Simulation summary

At the RPBE//rev-vdW-DF2 level, C2 adsorbed on silicon-terminated CoSi<sub>2</sub>(111) after deposition of 16.1 at./nm² of silicon (1.12 nm² surface supercell) (remark: the same calculation in rev-vdW-DF2 missed its lab check on clean surfaces) shows an energy of formation from CH<sub>4</sub>(g) and H<sub>2</sub>(g) of 5.61 eV and a change in adsorption energy relative to the clean surface (positive = weaker binding) of 1.00 eV.
At the HISS level, a-Ga<sub>2</sub>O<sub>3</sub>:Cl_i (where the charge -1 state is a chloride ion with Cl bound to one Ga at 2.31 Å and another at 2.35 Å, Fermi energy at the conduction band edge, relative to half a Cl<sub>2</sub> molecule) (remark: a learned potential made the glass; not checked against measurements; one site in one model) shows a charged-state formation energy (q = -1) of -2.05 eV.
According to rev-vdW-DF2, the SiI<sub>2</sub>OH adsorbate on a Mo/Si-terminated (110) slab of tetragonal MoSi<sub>2</sub> (remark: this method missed its lab check) has a formation energy w.r.t. H<sub>2</sub>O(g) + SiH<sub>4</sub>(g) + HI(g) + H<sub>2</sub>(g) of -4.86 eV.
According to r²SCAN+rVV10//rev-vdW-DF2, incoming O atom adsorbed on Mo(110) with 9.1 O per nm² already on the surface (1.75 nm² surface supercell) (remark: the same calculation in rev-vdW-DF2 missed its lab check on clean surfaces) has an energy of formation from H<sub>2</sub>O(g) and H<sub>2</sub>(g) of -1.44 eV.
At the optB88-vdW//rev-vdW-DF2 level, BH<sub>2</sub> on F-precovered Ru(0001) (11.8 F/nm²) (1.02 nm² surface supercell) (remark: the same calculation in rev-vdW-DF2 missed its lab check on clean surfaces) shows an energy of formation from BH<sub>3</sub>(g) and H<sub>2</sub>(g) of -0.91 eV and a change in adsorption energy relative to the clean surface (positive = weaker binding) of 1.19 eV.
According to r²SCAN+rVV10//rev-vdW-DF2, Al(C<sub>2</sub>H<sub>5</sub>) adsorbate on the aluminum-terminated (001) face of θ-CuAl<sub>2</sub> (remark: the same calculation in rev-vdW-DF2 missed its lab check) has a formation energy E<sub>f</sub> with respect to solid aluminum and gaseous CH<sub>4</sub> and H<sub>2</sub> of 1.25 eV.
At the r²SCAN+rVV10//rev-vdW-DF2 level, star-C4 adsorbed on Ir(111) (star-C4: three bare carbon atoms around a fourth) (remark: the same calculation in rev-vdW-DF2 missed its lab check) shows an energy of formation from CH<sub>4</sub>(g) and H<sub>2</sub>(g) of 7.72 eV.
At the r2SCAN level, an O vacancy holding two H in amorphous InGaZnO4 (cooled at 270 K/ps) (mean over sites, Fermi level at the conduction band minimum, against ½O2 and ½H2) (remark: a learned potential made the glass; not checked against measurements) shows a charged-state formation energy (q = +2) of 2.36 eV and a charged-state formation energy (q = 0) of 3.74 eV.